DFT results

At the HSE06 level, NbTaZr₂O₈F₂ [P2, no. 3] (+0.75% biaxial strain in the (001) plane) shows a mean atomic volume of 13.4 Å³ per atom.